Simulation summary

Rh₂PtIn (P4/mmm), zinc substitutional on indium, 1 in every 8 substituted; LDA (VWN); density of states within about 0.4 eV of the Fermi level 0.962 states/eV per atom
WC-type tantalum(III) nitride, boron substitutional on nitrogen, 1 in every 18 substituted; r²SCAN; density of states within about 0.4 eV of the Fermi level 0.271 states/eV per atom
RuCu₃Al₈ (Pm-3m); HSE06; density of states within about 0.4 eV of the Fermi level 0.352 states/eV per atom
TiTaIr₂ (P4/mmm); r²SCAN; density of states within about 0.4 eV of the Fermi level 0.520 states/eV per atom
TaPtCu₄ (F-43m), nickel substitutional on copper, dopant: Ni, 25%; r2SCAN-L (remark: doubtful: the average over energy may be far from the value at the Fermi level itself, and can even change the other way); density of states within about 0.4 eV of the Fermi level 0.486 states/eV per atom
HfTiV8Si6 (C2), neutral Hf-on-V antisite, 32-atom cell; PBEsol; density of states within about 0.4 eV of the Fermi level 0.776 states/eV per atom
PdAu₆ (P4/mmm), neutral interstitial palladium, 28 atoms/cell; r²SCAN; density of states within about 0.4 eV of the Fermi level 0.292 states/eV per atom
La₂Pd₄Ga₃Si (C222), mercury substitutional on gallium (4-fold site), 1 in every 9 substituted; PBEsol; density of states within about 0.4 eV of the Fermi level 0.573 states/eV per atom
Ta3WS7Se (Cm), neutral N interstitial, 36-atom cell; r2SCAN+rVV10; density of states within about 0.4 eV of the Fermi level 0.411 states/eV per atom
MnAu₂Ga (Fm-3m), neutral manganese-on-gold antisite defect, 32 atoms/cell; r2SCAN+rVV10; density of states within about 0.4 eV of the Fermi level 0.357 states/eV per atom; spin polarisation near the Fermi level -24.88 %; net spin moment of the cell 37.81 μB; largest spin moment on one atom 4.231 μB
Nb₈Mo₆FeNi (Fmmm); PBEsol; density of states within about 0.4 eV of the Fermi level 0.786 states/eV per atom; energy of mixing from Nb4Mo3Fe and Nb4Mo3Ni in the Pmmm structure 2.317 meV/atom
Nb2Ni3Si (R-3m), neutral Ni-on-Nb antisite, 24-atom cell; MS-B86bl; density of states within about 0.4 eV of the Fermi level 0.971 states/eV per atom
trimanganese silicide (R-3m); r2SCAN+rVV10; density of states within about 0.4 eV of the Fermi level 0.787 states/eV per atom; spin polarisation near the Fermi level -35.61 %; largest spin moment on one atom 2.481 μB [observed: Mn3Si (DO3, Fm-3m): ordered moment 1.72 μB (for Mn, B site)]
Sc₆As₂P₃S (P-1), yttrium substitutional on scandium (next to 1 As, 3 P and 2 S), 1 in every 18 substituted; HSEsol; density of states within about 0.4 eV of the Fermi level 0.159 states/eV per atom
Rh₃Pt (I4/mmm), neutral oxygen interstitial, 32 atoms/cell; HSE06; density of states within about 0.4 eV of the Fermi level 0.997 states/eV per atom
YbCr₂Si₂ (I4/mmm); r²SCAN (remark: 4f moments left out); density of states within about 0.4 eV of the Fermi level 0.635 states/eV per atom; spin polarisation near the Fermi level 26.08 %; largest spin moment on one atom 0.312 μB
Zr₂Pd₉Ge (P4/mmm); HSE06; density of states within about 0.4 eV of the Fermi level 0.164 states/eV per atom
Y₃Pd₂ (P4/mbm), neutral palladium-on-yttrium antisite defect (4-fold site), 30 atoms/cell; HSE06; density of states within about 0.4 eV of the Fermi level 0.734 states/eV per atom
Ni₂TeSe₃ (R-3m); LDA; density of states within about 0.4 eV of the Fermi level 0.574 states/eV per atom
Sr2IrAuC (P4/mmm), B substituting for C, 1 in 6; HSE03; density of states within about 0.4 eV of the Fermi level 0.303 states/eV per atom
Co₂AlGe (Fm-3m); HSEsol; density of states within about 0.4 eV of the Fermi level 0.227 states/eV per atom; spin polarisation near the Fermi level 8.01 %; largest spin moment on one atom 0.995 μB
BaNb₇O₉ (P4/mmm), gallium substitutional on niobium (site 3 of 3), 1 in every 14 substituted; r2SCAN+D3(BJ); density of states within about 0.4 eV of the Fermi level 0.230 states/eV per atom
V₃Mo₅N₈ (P2/m), neutral vanadium-on-molybdenum antisite defect (site 1 of 4), 32 atoms/cell; BLYP; density of states within about 0.4 eV of the Fermi level 0.352 states/eV per atom
Nb₇Au (P4/mmm), tantalum substitutional on niobium (site 3 of 3), 1 in every 28 substituted; HSE06; density of states within about 0.4 eV of the Fermi level 0.666 states/eV per atom
Ti₈Al₄C₃N (P2/m), neutral interstitial nitrogen, 32 atoms/cell; PBEsol; density of states within about 0.4 eV of the Fermi level 0.408 states/eV per atom
Hf₈C₃N₃S₂ (P-3m1), neutral carbon-site vacancy (site 2 of 2), 48 atoms/cell; r2SCAN+D3(BJ); density of states within about 0.4 eV of the Fermi level 0.261 states/eV per atom
Ti2NbVSi4 (Pmmm); r²SCAN; density of states within about 0.4 eV of the Fermi level 0.527 states/eV per atom
Ca₃LaPt₈ (Cm), strontium substitutional on calcium (next to 4 Ca and 12 Pt), 1 in every 9 substituted; TM; density of states within about 0.4 eV of the Fermi level 0.597 states/eV per atom
WSeTe, gallium substitutional on tungsten in a sheet, dopant: Ga, 25%; mTASK; density of states within about 0.4 eV of the Fermi level 0.256 states/eV per atom
Fe₄Co₄Ni₅ (I4/m), neutral cobalt-site vacancy, 26 atoms/cell; HSE12s; density of states within about 0.4 eV of the Fermi level 0.181 states/eV per atom; spin polarisation near the Fermi level 15.61 %; net spin moment of the cell 49.16 μB; largest spin moment on one atom 3.394 μB
La2NiAu3Ge4 (P-4m2), neutral Ge vacancy (site 2 of 3), 30-atom cell; r2SCAN+SOC; density of states within about 0.4 eV of the Fermi level 0.489 states/eV per atom
TiMnCoGa (F-43m); PBEsol; density of states within about 0.4 eV of the Fermi level 0.991 states/eV per atom; spin polarisation near the Fermi level -63.13 %; largest spin moment on one atom 0.907 μB